According to TM, a neutral Ba-site vacancy (V_{Ba}) in BaAu₂O₂ in I4₁/amd (calculated in a cell of 30 atoms) has a calculated largest energy gap near the Fermi level of 1.814 eV and a calculated ε(lowest unoccupied) − ε(highest occupied) of 0.000 eV.
At the MS0 level, MgGe₂I₆ in C2/m (remark: doubtful: it includes the strain energy of another functional's geometry) shows a formation energy per atom of -0.7 eV atom⁻¹.
At the PET-OMAD-S (machine-learned potential) level, Pt₂AuCu₂Pd₃ in C2/m shows a formation energy per atom of -0.1 eV atom⁻¹.
According to r2SCAN+D3(BJ)-ATM, a neutral O self-interstitial (Oᵢ) in La₂BiO₅ in C2 (supercell size: 32 atoms, reference: pure elements) (remark: doubtful: it includes the strain energy of another functional's geometry) has a formation energy E_f of -1.2 eV.